First-principles data

Compound & Symmetry & System & Theory & Remark & Result \\
\hline
SnAl3 & Cmmm & - & PBEsol & - & density ρ 4.322 g/cm^3; average nearest-neighbor distance ⟨d$_{NN}$⟩ 2.971 angstrom; lattice parameter a 5.943 angstrom; unit-cell edge length b 8.364 angstrom; c 3.087 angstrom; average Sn-site bond length (12 nearest neighbors) 3.005 angstrom \\
In$_{4}$AuPt & R$\bar{3}$m & - & PBE & - & frequency of the lowest Γ-point optical mode (negative values denote imaginary frequencies) 40.68 1/cm \\
ReTcB4 & C2/m & +0.75% biaxial strain in the (001) plane & PBEsol & - & lattice parameter a 15.81 angstrom; unit-cell edge length b 2.906 angstrom; c 4.989 angstrom; density ρ 10.02 g/cm^3; average nearest-neighbor distance ⟨d$_{NN}$⟩ 1.952 angstrom; shortest Re–neighbor distance in the first coordination shell 2.230 angstrom \\
Ga3PAs2 & Pmm2 & +3% biaxial strain in the (100) plane & PBEsol & doubtful: the gap is so narrow that the bands may be inverted & m$_{e}$* 0.03 m₀ \\